[the study of doping limits (r2SCAN, against HSE06's band edges)] orthorhombic CaTiO3: p-type pinning level E_pin − E_VBM = 1.29 eV, E_CBM − E_pin for n-type doping = -1.00 eV
[the study of doping limits (r2SCAN+rVV10, against HSE06's band edges)] MgZnS2 (Pna2_1): p-type pinning level E_pin − E_VBM = 0.09 eV, E_CBM − E_pin for n-type doping = 0.36 eV
[the study of doping limits (r2SCAN+rVV10, against HSE06's band edges)] HgGaSbTe (Pmn2_1): p-type pinning level E_pin − E_VBM = 0.00 eV
[the study of doping limits (r2SCAN, against HSE06's band edges)] rhombohedral BaTiO3: p-type pinning level E_pin − E_VBM = 1.06 eV, E_CBM − E_pin for n-type doping = -0.58 eV, doping limit (lesser of n-type and p-type) = -0.58 eV
[the study of doping limits (r2SCAN, against HSE06's band edges)] Cd2GeS4 (I-4): p-type pinning level E_pin − E_VBM = 0.88 eV, E_CBM − E_pin for n-type doping = 0.20 eV
[the study of doping limits (r2SCAN, against HSE06's band edges)] CdZn4O5 (Cmc2_1): p-type pinning level E_pin − E_VBM = 0.19 eV, E_CBM − E_pin for n-type doping = -1.502 eV
[the study of doping limits (r2SCAN, against HSE06's band edges)] orthorhombic ZnGeN2 (Pna21): p-type pinning level E_pin − E_VBM = 1.24 eV, E_CBM − E_pin for n-type doping = -0.02 eV, higher of the two doping limits, each measured into the gap from its band edge = 1.24 eV
[the study of doping limits (r2SCAN+rVV10, against HSE06's band edges)] NaInTe2 (I4/mcm): p-type pinning level E_pin − E_VBM = -0.11 eV, E_CBM − E_pin for n-type doping = 0.16 eV